First-principles data

According to HISS, interstitial H near the interface of SiO2 on 4H-SiC(1-100) (5.6 Å into the amorphous SiO2 from interface 2, bonded to 1 O at charge +1, bonded to 1 O at charge -1) (remark: one site in one model; shallow levels aren't counted; includes a wider rearrangement of the stack; its rebonding leaves an atom further out short of a bond; involves a charge that breaks a bond of the interface's own; the H stays a proton, with its electrons on the stack's own atoms; its depth differs with its charge) has a q(EF = E_VBM), 4H-SiC of 1 e and a stable charge state for EF at the 4H-SiC conduction band minimum of -1 e.